Calculated properties

reaction Ru(cymene)(tmm)* → Ru(cyclo[C(C(CH3)2)CHCHC(CH3)CHCH])(tmm)* + H* on Ru(0001) precovered with 5.0 O per nm², 1.59 nm² cell, cymene: p-cymene, tmm: trimethylenemethane by harmonic transition-state theory on RPBE//rev-vdW-DF2 (remark: any barrier to entering the layer is left out; may be too fast, as any rise to the separated fragments isn't counted) => log10 of the reactive sticking coefficient at 300 °C, neglecting site blocking by the layer -23.9
α-Al₂O₃ (R3̄c, No. 167), Hᵢ-F_O, net magnetization 1 μB (q = +1), 0 μB (q = 0) by hybrid DFT (HSE06) (remark: one charge is never the lowest (negative U); such energies were too low in their lab check) => vertical emission energy for radiative capture of an electron by the defect in charge state +1 1.48 eV, vertical absorption energy for exciting an electron from the defect at charge 0 to the conduction band 7.18 eV, vertical luminescence energy for valence-band hole capture, initial defect charge 0 0.93 eV, vertical optical ionization energy, hole to the valence band, initial charge state +1 6.64 eV
a-InGaZnO (In:Ga:Zn = 2:1:3), O atom (bonded to 1 In and 3 Zn; 3.65 Å from the defect) at interstitial H (charge -1; as a hydroxyl; nearest metals Zn at 2.1 Å, Zn at 2.3 Å, Zn at 2.4 Å, In at 2.5 Å and In at 2.7 Å) by DFT (r2SCAN) (remark: not checked against measurements; a learned potential made the glass; the structure isn't a minimum in HSE06; metals trap two of the electrons, and in HSE06 such forms are almost never as stable as charge +1; includes a lasting rearrangement of the glass; without the cell's charged background, about 0.2 eV higher per unit of positive charge; with the core hole its sign may differ) => initial-state O 1s core-level binding energy shift relative to the O average in the defect-free film 0.06 eV, change in the atom's initial-state O 1s binding energy on introducing the defect -0.10 eV
MgO, N_O-N_O, charge -1, spin 1/2, about D2h symmetry, nucleus: Mg with 1 N at 2.09 Å and 5 O at 2.12 to 2.14 Å, 2.09 Å from the atom with the most spin, mean of 4 alike by PBEsol on HSE06 geometries (remark: the isotropic part lacks core polarization) => A_iso(²⁵Mg) 2.07 MHz, axial component b of the ²⁵Mg hyperfine tensor (A∥ = A_iso + 2b) -0.12 MHz
gaseous IrH(PF3)4, name: hydridotetrakis(trifluorophosphine)iridium by binary-encounter-Bethe (BEB) theory on G0W0 levels//ωB97X-D3(BJ) (remark: not checked against measurements) => total electron-impact ionization cross section Q_ion(10 eV) 0.152 Å², total electron-impact ionization cross section Q_ion(12 eV) 0.720 Å², total electron-impact ionization cross section Q_ion(15 eV) 2.10 Å², total electron-impact ionization cross section Q_ion(20 eV) 5.90 Å², total electron-impact ionization cross section Q_ion(30 eV) 14.9 Å², total electron-impact ionization cross section Q_ion(50 eV) 24.2 Å²
homogeneous gas-phase protolytic reaction between Zr(OH)₂F₂ and H₂O producing Zr(OH)₃F and HF by ωB97X-D3(BJ) => Zr–F bond distance (reacting bond, first reactant) 1.92 Å, Mayer bond order of the first reactant's reacting zirconium–fluorine bond 0.88, Hirshfeld partial charge on the Zr atom of the first reactant 0.96 e, r(H-O) for the reacting bond of reactant 2 0.96 Å, Mayer bond order in reactant 2 of the H–O bond involved in the reaction 1.00
initially bare amorphous InGaZnO₄ surface modified by 6.0 added HCl per nm², recoil ejection of ZnCl from the surface, outward-normal kick to the whole ZnCl group, 1 Zn-O and 2 Zn-Cl bonds to the surface, Zn 1.76 Å below the highest atom, 1.16 nm² cell, 0 K by r²SCAN molecular dynamics (remark: not checked against measurements; a learned potential made the glass) => estimated final outward KE of escaped ZnCl₂ following a recoil of 5.079 eV 0.24 eV, estimated final outward KE of escaped ZnCl₂ following a recoil of 5.449 eV 0.39 eV, estimated final outward KE of escaped ZnCl₂ following a recoil of 7.072 eV 1.20 eV, estimated final outward KE of escaped ZnCl₂ following a recoil of 9.028 eV 2.44 eV
monoclinic HfO2 (P21/c), Al on Hf's site next to interstitial Cu, charge +1, spin 1/2, about C1 symmetry by hybrid DFT (HSE06) => N↑ − N↓ summed over all Al atoms 0.00 electrons, N↑ − N↓ summed over all Cu atoms 0.67 electrons, N↑ − N↓ summed over all Hf atoms -0.01 electrons, N↑ − N↓ summed over all O atoms 0.34 electrons
rhombohedral LaAlO₃ (R3̄c, No. 167), Cr_Al, energetically preferred configuration in each charge state by DFT (r2SCAN) (remark: rough, as the host's stress is far from linear; the supercell may bias an open shell's anisotropy; not checked against measurements) => lowest eigenvalue of the elastic dipole tensor in charge state +1, with the Fermi level at the VBM (positive for lattice expansion) 1.3 eV, middle principal elastic dipole moment at charge +1, Fermi level at VBM (sign convention: positive expands the crystal) 2.5 eV, highest elastic dipole principal value for the defect with charge +1, Fermi level at the top of the valence band (expansion positive) 4.0 eV
zirconium-doped wurtzite Al₀.₇₅Sc₀.₂₅N (6.25% of the cation sites) with 2.08% compensating cation vacancies, ε = -1% (biaxial), (0001) film, Al₃₂Sc₁₂Zr₃N₄₈ SQS supercell, collective wurtzite-to-wurtzite inversion via the layered-hexagonal geometry by HSE06 on r²SCAN+rVV10 geometries => calculated band gap Eg (at the transition state) 2.7 eV
O vacancy near the SiO₂/Si₀.₇₅Ge₀.₂₅(110) interface, with Si₀.₇₅Ge₀.₂₅ strained to Si, at a depth of 2.6 Å in amorphous SiO₂ from interface 2, 2-fold coordinated by Si by hybrid DFT (HSE06) (remark: one site in one model; one charge is only metastable; the carrier is trapped on other atoms nearby; its rebonding leaves an atom further out short of a bond; this method missed its lab check) => defect transition level (+1/0) above EV of Si₀.₇₅Ge₀.₂₅ -1.31 eV, trap level (+1/0) below EC of Si₀.₇₅Ge₀.₂₅ 2.20 eV, ε(+1/0) − E_VBM, a-SiO₂ 2.56 eV, E_CBM(a-SiO₂) − ε(+1/0) 4.92 eV
HfO₂ (polar orthorhombic, No. 29) doped with Sr and Mo on 3.12% and 3.12% of the cation sites respectively, zero stress, one Hf₃₀SrMoO₆₄ SQS supercell, coherent switching path through the t-phase by HSE06 on r²SCAN+rVV10 geometries => calculated band gap Eg (at the transition state) 3.5 eV
polar orthorhombic Hf₀.₅Zr₀.₅O₂ (space group 29) with cation-site Sr at 3.12% and compensating O vacancies on 1.56% of the O sublattice, +1% biaxial strain relative to the polar phase's (111) plane, lowest-energy orientation for this phase, one Zr₁₆Hf₁₅SrO₆₃ SQS cell by DFT (r2SCAN) (remark: not checked against measurements) => min(apc, bpc, cpc) 5.080 Å, intermediate edge length of the pseudocubic cell 5.118 Å, largest pseudocubic lattice parameter 5.299 Å
Cl at the Σ3 symmetric tilt GB (coherent twin, plane (112), axis [11̄0]) in bcc W, substitutional (W replaced), solute loading 1.36 atoms per nm² by DFT (r2SCAN) => shortest Cl–W interatomic distance 2.38 Å, Bader charge of the Cl solute -0.79 e, dilation normal to the GB plane relative to the clean GB 0.01 Å
reaction Ru(acac)2(CO)2* → Ru(CH3C(O)CC(CH3)O)(acac)(CO)2* + H* on Ru/Si-terminated CsCl-type RuSi(110), acac: acetylacetonate by RPBE//rev-vdW-DF2 (remark: this method puts whole depositions too far uphill) => surface reaction energy ΔE, each adsorbate in its own cell -0.37 eV
cubic Y₂O₃, Al_Y-Al_Y, energetically preferred configuration in each charge state by hybrid DFT (HSE06) (remark: the supercell may bias an open shell's anisotropy; unreliable, as a carrier is only weakly bound; not checked against measurements) => lowest eigenvalue of the elastic dipole tensor in charge state -1, with the Fermi level at the VBM (positive for lattice expansion) -24.4 eV, middle principal elastic dipole moment at charge -1, Fermi level at VBM (sign convention: positive expands the crystal) -17.6 eV, highest elastic dipole principal value for the defect with charge -1, Fermi level at the top of the valence band (expansion positive) -11.7 eV
initially bare Si(111), with adatoms and rest atoms (2×2), after adsorbing 7.8 HBr per nm², 1.53 nm² cell by r²SCAN+rVV10 (remark: a rebuilt layer, which a real surface needn't reach; from a provisional projection) => mean ICOHP of the intact back bonds to Si before the modification (lifted surface Si bonded to 2 Br and 1 H of the added atoms) -4.46 eV, mean ICOHP of the intact back bonds to Si after the modification (lifted surface Si bonded to 2 Br and 1 H of the added atoms) -5.29 eV
V₂AlC (P6₃/mmc, No. 194), Zr diffusion by exchange with a vacancy, substituting for Al, as a complex with a vacant Al site by RPBE on r²SCAN geometries (remark: not checked against measurements) => binding energy of the solute–vacancy pair (positive values mean binding) 0.02 eV
TiF₄(ads) → TiF₃(ads) + F(ads) on TiSi₂(111) (C54 phase, Si termination, Cl precoverage 10.3 nm⁻²), supercell area of 1.36 nm² by rev-vdW-DF2 (remark: this method missed its lab check on clean surfaces' barriers; the surface itself rearranges; counts from the reactant's rearranged layer; the top may be too high, as its layer is in a higher form than the reactant's; may include a further rebuilding of the surface; a lower path, on which other bonds change too, may exist; only an estimate, as no saddle converged) => TS energy vs. gas-phase reactant 2.16 eV, change in apparent activation energy relative to the clean surface, both measured from the gas phase 2.21 eV
the reaction AlH3Br* → AlH2Br* + H* on Al-terminated D023-ZrAl3(110) by RPBE//rev-vdW-DF2 => Ea from the adsorbed reactant 0.06 eV
non-crystalline In-Ga oxide of metal composition In:Ga = 3:1, O atom (bonded to 2 In and 1 Ga; 3.10 Å from the defect) at an O vacancy holding one H (charge +1; as H on metal; the missing O was bonded to 3 In; nearest metals In at 2.2 Å, In at 2.5 Å, In at 2.6 Å, In at 2.8 Å and Ga at 3.0 Å) by LAK on r²SCAN geometries (remark: such values missed their lab check; a learned potential made the glass) => ¹⁷O quadrupole coupling C_Q (eQV_zz/h) 5.72 MHz
BN (F4̄3m, No. 216), Bᵢ, N↑ − N↓ equivalent to 0 μB at q = +1 and 1 μB at q = 0, higher-lying local minimum at q = +1 by HISS (remark: such values missed their lab check) => vertical emission energy for radiative capture of an electron by the defect in charge state +1 0.84 eV, vertical absorption energy for exciting an electron from the defect at charge 0 to the conduction band 4.73 eV, vertical luminescence energy for valence-band hole capture, initial defect charge 0 1.92 eV, vertical optical ionization energy, hole to the valence band, initial charge state +1 5.81 eV
β-Si₃N₄(0001) (NH₂: 6.0 nm⁻², NH: 6.0 nm⁻²), band of the Si-H stretch of SiH bonded to two Cl and N (one mode per cell) at the reacting site after the step N-H* + SiHCl3 → N-SiHCl2* + HCl, 1.5 nm² surface cell by rev-vdW-DF2 (remark: the product may have lower forms) => mean length of the bonds involved in the stretch 1.483 Å
Ni₂Al₃ (P3̄m1, No. 164), Rh diffusion by exchange with a vacancy, substitutional on the Al site, paired with an Al vacancy, chemical potentials limited by the elemental phases or spontaneous vacancy formation, competing compounds neglected by RPBE on r²SCAN geometries (remark: the same calculation in r2SCAN missed its lab check; diffusion in real samples may be far faster) => Ea for diffusion, equilibrium cv, Ni-rich 2.71 eV, Ea for diffusion, equilibrium cv, Al-rich 3.70 eV
six-coordinate site of α-AlF₃(011̄2), reaction Al* + THF(g) → Al(THF)* at a top Al atom (originally bonded to 6 F), 1.92 nm² supercell by RPBE//r²SCAN+rVV10 (remark: not checked against measurements; a state may be metastable) => ΔE of ligand uptake -0.58 eV
lone Rh adatom at a step of Nb(110) whose edge runs along a close-packed row by RPBE (remark: the same calculation in r2SCAN+rVV10 missed its lab check on barriers; the slab's magnetism may be an artefact) => upper-terrace diffusion barrier (hopping) 0.437 eV, Ea for hopping along the step foot 0.447 eV, energy barrier for an adatom at the upper step edge to hop down to the lower terrace 1.212 eV, ΔEES for the hopping mechanism, ETS(descent) − ETS(terrace) 0.846 eV, exchange barrier for interlayer transport down the step, measured from the upper-edge site 0.656 eV, Ehrlich–Schwoebel barrier for exchange (step-descent saddle energy minus terrace saddle energy) 0.290 eV
non-crystalline In-Zn oxide of metal composition In:Zn = 2:1, In atom (bonded to 5 O and 1 H; to 5 O without the defect; 2.04 Å from the defect) at an O vacancy holding one H (charge +1; as H on metal; the missing O was bonded to 3 In and 1 Zn; nearest metals Zn at 2.0 Å, In at 2.1 Å, In at 2.2 Å, In at 2.8 Å and In at 3.5 Å) by DFT (r2SCAN) (remark: not checked against measurements; a learned potential made the glass; without the cell's charged background, about 0.2 eV higher per unit of positive charge; with the core hole its sign may differ) => initial-state In 1s core-level binding energy shift relative to the In average in the defect-free film 0.53 eV, change in the atom's initial-state In 1s binding energy on introducing the defect 0.33 eV
amorphous In-Zn oxide (In:Zn = 1:3), In atom (bonded to 5 O; to 6 O without the defect; 2.66 Å from the defect) at an O vacancy (charge 0; the missing O was bonded to 3 In and 1 Zn; nearest metals In at 1.8 Å, In at 2.0 Å, Zn at 2.5 Å, In at 2.7 Å and In at 3.5 Å) by DFT (r2SCAN) (remark: not checked against measurements; a learned potential made the glass; it may ionize in a larger cell; with the core hole its sign may differ) => initial-state In 1s core-level binding energy shift relative to the In average in the defect-free film 0.11 eV, change in the atom's initial-state In 1s binding energy on introducing the defect 0.12 eV
2H-MoS₂ (P6₃/mmc, No. 194), W_Mo-N_S, 2H polytype, at the measured lattice, charge -1, Cs symmetry, local vibrational mode: the 3rd highest of 4 by DFT (r2SCAN) => ν_harm(¹⁵N) − ν_harm(¹⁴N) for isotopic substitution of the defect N -17.2 cm-1
reactant complex of the gas-phase oxidative addition Ir(Me-amd)(CO)2 + N2H4 → Ir(Me-amd)(NH2)2(CO)2, singlet; Me-amd: N,N'-dimethylacetamidinate by PBE0-D3(BJ)//ωB97X-D3(BJ) (remark: not checked against measurements) => H − H(separated reactants) at 298 K -25.3 kJ mol⁻¹
Si–O cleavage reaction Si(CH₃)₂(OH)–OSi(OH)₃ + OH⁻ + N(CH₃)₄⁺ in water (cluster model of low-κ OSG), explicit solvation by 3 extra waters, 1 molar etchant in preassociated form, associative channel by r²SCAN-D4/SMD//B3LYP-D4 (remark: this method missed its lab check) => G(reactant complex) − G(separated reactants) at 25 °C -39.9 kJ mol⁻¹, G(TS1) − G(separated reactants) for Si–O bond formation with H transfer at 25 °C 41.3 kJ mol⁻¹, ΔGIM relative to the sum of the isolated reactants (adduct intermediate, T = 25 °C) 29.1 kJ mol⁻¹, ΔG(isolated reactants → transition state 2) for cleavage of the Si–O bond at 25 °C 51.0 kJ mol⁻¹, relative Gibbs energy of the post-reaction complex (25 °C, separated reactants as zero) -20.7 kJ mol⁻¹
rutile TiO2 (P42/mnm), Ru on Ti's site, net spin 2 μB at charge 0 and 1 μB at charge -1 by HISS (remark: depends on the cell's size; such values missed their lab check) => vertical emission energy for radiative capture of an electron by the defect in charge state 0 0.78 eV, vertical absorption energy for exciting an electron from the defect at charge -1 to the conduction band 2.41 eV